wurtzite ZnO, S diffusing interstitially, 2+ charge state | RPA+ on HSE06's orbitals (remark: In earlier runs, with structures that HSE06 relaxed itself, its barrier was 1.14 eV, so r2SCAN's may not suit this or the later methods; this method missed its lab check) | ΔEm for migration in the (0 0 1) plane 1.00 eV